AM05 predicts that Mg5 Se4 Te1 (space group #160) has an orientationally averaged effective hole mass (harmonic average) of 0.502 m_0. r²SCAN gives Ca4 Pb1 Se4 Te1 (space group #87) an orientationally averaged effective hole mass (harmonic average) of 0.197 m_0. r²SCAN gives S4 Te1 Zn5 (space group #119) an orientationally averaged effective hole mass (harmonic average) of 0.475 m_0. r²SCAN gives F1 I1 O1 Sn2 (space group #67) an orientationally averaged effective hole mass (harmonic average) of 1.117 m_0 and a highest Gamma-point phonon wavenumber of the calculated cell of 403.1 1/cm. GGA-PBEsol gives Br2 Cl4 Cs2 Te1 (space group #139) an orientationally averaged effective hole mass (harmonic average) of 1.460 m_0, a polycrystalline shear modulus in the Voigt-Reuss-Hill approximation of 6.16 GPa, an E_Hill of 15.56 GPa, a second-order elastic constant C11 of 19.76 GPa and a second-order elastic constant C12 of 5.43 GPa. r²SCAN gives MgCd2Sn2Te5 (space group I-4m2) an orientationally averaged effective hole mass (harmonic average) of 0.578 m_0. SOGGA gives Ge1 Mg4 Sb8 Sn3 (space group #1) an orientationally averaged effective hole mass (harmonic average) of 0.123 m_0. r²SCAN gives O4 Si1 Sn1 (space group #17) an orientationally averaged effective hole mass (harmonic average) of 2.868 m_0. r²SCAN gives LiAgAl2TeSe3 (space group Cm) (remark: doubtful) an orientationally averaged effective hole mass (harmonic average) of 0.725 m_0. r²SCAN+SOC gives MnZnS2 (space group P-4m2) an orientationally averaged effective hole mass (harmonic average) of 1.652 m_0, a highest spin magnetic moment among all atomic sites of 4.205 μ_B and a largest magnitude of the atomic orbital moment μL of 0.003 μ_B. GGA-PBEsol predicts that Cu2 O5 Sc2 Se2 Sr3 (space group #139) has an orientationally averaged effective hole mass (harmonic average) of 0.779 m_0, a polycrystalline shear modulus in the Voigt-Reuss-Hill approximation of 35.73 GPa, an E_Hill of 95.40 GPa, a second-order elastic constant C11 of 181.1 GPa and a second-order elastic constant C12 of 94.60 GPa. HISS predicts that As4 Bi3 O16 Sc1 (space group #3) (remark: doubtful) has an orientationally averaged effective hole mass (harmonic average) of 0.826 m_0. PBEsol+D3(BJ) gives Hg3 I3 P1 (space group #6) an orientationally averaged effective hole mass (harmonic average) of 0.199 m_0. GGA-PBEsol predicts that Ba3 Bi2 O8 (space group #166) has an orientationally averaged effective hole mass (harmonic average) of 0.699 m_0, a polycrystalline shear modulus in the Voigt-Reuss-Hill approximation of 13.09 GPa, an E_Hill of 36.85 GPa, a second-order elastic constant C11 of 84.01 GPa and a second-order elastic constant C12 of 37.87 GPa. r²SCAN predicts that Mg1 S4 Te2 Zn5 (space group #8) (remark: doubtful) has an orientationally averaged effective hole mass (harmonic average) of 0.540 m_0. MS-B86bl gives CsScSeTe (space group R3m) an orientationally averaged effective hole mass (harmonic average) of 0.389 m_0. r²SCAN gives Ga4 In1 P3 Sb2 (space group #8) an orientationally averaged effective hole mass (harmonic average) of 0.134 m_0, a highest Gamma-point phonon wavenumber of the calculated cell of 357.1 1/cm and an enthalpy of mixing ΔH_mix from the Imm2 end members InGa4Sb5 and InGa4P5 of 45.54 meV/atom. HSE predicts that O7 Sb2 Zn2 (space group #12) (remark: doubtful) has an orientationally averaged effective hole mass (harmonic average) of 2.804 m_0. r²SCAN predicts that lithium hexafluoroantimonate (space group #225) (remark: doubtful) has an orientationally averaged effective hole mass (harmonic average) of 3.110 m_0. GGA-PBEsol gives F6 Ge1 Mn1 (space group #2) (remark: doubtful) an orientationally averaged effective hole mass (harmonic average) of 3.740 m_0. rVV10 gives Y2OS2 (space group Cmc21) (remark: doubtful) an orientationally averaged effective hole mass (harmonic average) of 1.407 m_0. HSE gives Cu1 S1 Te1 Y1 (space group #8) an orientationally averaged effective hole mass (harmonic average) of 0.334 m_0 and an enthalpy of mixing ΔH_mix from the P3m1 end members YCuS2 and YCuTe2 of 36.33 meV/atom. r²SCAN predicts that Cu1 O1 Se1 Y1 (space group #129) has an orientationally averaged effective hole mass (harmonic average) of 0.659 m_0. BEEF-vdW predicts that Al4 O10 Sn1 Ti1 (space group #38) (remark: doubtful) has an orientationally averaged effective hole mass (harmonic average) of 2.188 m_0.